First-principles data

crystal  symmetry  functional  bulk modulus B [GPa]
SrCuAs  No. 109  PBEsol  66
V7Co  I4/mmm  MACE-MPA-0 (machine-learned potential)  205